formula  space group  system  functional  remark  result
Te(101̄0)/PbSe(110) heterostructure  -  -  r2SCAN+rVV10 with HSE06 band edges  this method missed its lab check  conduction band offset ΔEc (positive if lower in PbSe) -0.12 eV
Cu3AuS2  R-3m  197Au Mössbauer spectrum  DFT (r2SCAN)  -  nuclear quadrupole splitting of Au -5.29 mm/s; electric field gradient (EFG) Vzz at gold nuclei -49.9 ×10²¹ V/m²; ηQ(Au) 0.00
F6 In2 Sc1  P1̄, No. 2  -  DFT (r2SCAN)  -  daylight transmission at 10 nm thickness 88 %
Au1 Sc1 Zn1  Immm, No. 71  -  DFT (r2SCAN)  -  Au quadrupolar coupling constant CQ (absolute value) 550 MHz; highest ν_NQR(Au) 275 MHz
PbS (lead(II) sulfide)  Cmcm, No. 63  sulfur monovacancy (V_S)  DD-RSH-CAM  further charges may be stable  (0/2+) transition level above the valence band 0.94 eV; (0/2+) transition level below the conduction band 0.61 eV
Ba6 P1 Rh2  C2/m, No. 12  -  r2SCAN+rVV10  -  spin polarization ratio at the Fermi level 16 %
LaRuIrGa2  I-4m2  -  DFT (r2SCAN)  -  electric field gradient (EFG) Vzz at iridium nuclei 30.0 ×10²¹ V/m²; ηQ(Ir) 0.00; Ir quadrupolar coupling constant CQ (absolute value) 592 MHz; highest ν_NQR(Ir) 296 MHz
Li1 S2 Sb1  C2/c, No. 15  -  r2SCAN+SOC  The undoped crystal's own electrons and holes change the coefficient by 10 μV/K or more up to 10¹⁸ per cm³ at 600 K and up to 10¹⁹ at 900 K, and the second set's often at heavier doping and lower temperature too. Those values hang on the gap, and on giving electrons and holes the same relaxation time. r2SCAN usually makes a gap too narrow. HSE06 gives these bands a gap of 0.92 eV  Seebeck coefficient S of the undoped material at 300 K -16 uV/K
Co2 Pt2 V3  Cmmm, No. 65  -  DFT (r2SCAN)  -  Fermi-level DOS projected onto V 3d orbitals (per eV per V atom) 0.96; Fermi-level DOS projected onto Co 3d orbitals (per eV per Co atom) 0.72; Fermi-level DOS projected onto Pt 5d orbitals (per eV per Pt atom) 0.24
SrSeO₄ (strontium selenate)  Cmcm, No. 63  at 300 K  DFT (r2SCAN)  -  κph 4.2 W/m-K; lattice thermal conductivity without isotope scattering 4.3 W/m-K; lattice thermal conductivity at a grain size of 100 nm 3.4 W/m-K; lattice thermal diffusivity 2.2 mm²/s; heat-capacity-weighted anharmonic linewidth (% of frequency) 2.2
CsNpCl6  P-1  -  r2SCAN+rVV10  -  site-projected magnetic moment of Np 2.15 μB
Sb₃₈Se₅₇S₅ glass (at.%)  -  -  r2SCAN with HSE06's shift  -  calculated Tauc gap energy ET 1.494 eV; refractive index at a wavelength of 1550 nm 3.094
Cu2 Mg1 S1 Si1 Te3  Cm, No. 8  sulfur monovacancy (V_S)  DD-RSH-CAM  -  (1−/0) acceptor level above the valence band 1.59 eV; (1−/0) acceptor level below the conduction band 0.38 eV; (2−/1−) double acceptor level above the valence band 1.82 eV; (2−/1−) double acceptor level below the conduction band 0.15 eV
Cr1 Ir1 Ru2  Pnma, No. 62  -  r2SCAN+SOC  -  orbital moment μL of Ir for b-axis magnetisation 0.011 μB
O₆₀La₂₀Al₂₀ glass  -  gold interstitial defect (Auᵢ)  hybrid DFT (HSE06)  this method missed its lab check; a learned potential made the glass; often inside a band  std. dev. over sites, vertical level vs. VBM, +1 → +2 0.07 eV
Al1 Au1 Ni2  P4/mmm, No. 123  -  DFT (r2SCAN)  -  electric field gradient (EFG) Vzz at gold nuclei 1.52 ×10²¹ V/m²; ηQ(Au) 0.00